{"formula": "SnZrSSe3", "sg": "P3m1", "xc": "LDA", "lowest zone-center optical phonon frequency (negative if imaginary) [cm-1]": 24.11}
{"formula": "BaMn2P2", "sg": "P-3m1", "xc": "PBEsol", "lowest zone-center optical phonon frequency (negative if imaginary) [cm-1]": 109.3}
{"formula": "Zn3Cd2S4Te", "sg": "R3m", "xc": "PET-OMAD-S (machine-learned potential)", "lowest zone-center optical phonon frequency (negative if imaginary) [cm-1]": 24.07, "mean κ_lat (T = 300 K) [W/(m K)]": 1.971, "lattice contribution to the thermal conductivity normal to the c axis at 300 K [W/(m K)]": 2.615, "c-axis component of the lattice thermal conductivity tensor at 300 K [W/(m K)]": 0.683, "lattice thermal conductivity (κ_xx + κ_yy + κ_zz)/3 at 300 K with one isotope per element [W/(m K)]": 2.008}
{"formula": "zinc-blende beryllium sulphide", "case": "-2% (110) biaxial strain", "xc": "PBEsol", "lowest zone-center optical phonon frequency (negative if imaginary) [cm-1]": 588.0, "mean κ_lat (T = 300 K) [W/(m K)]": 215.5, "lattice thermal conductivity (κ_xx + κ_yy + κ_zz)/3 at 300 K with one isotope per element [W/(m K)]": 244.8}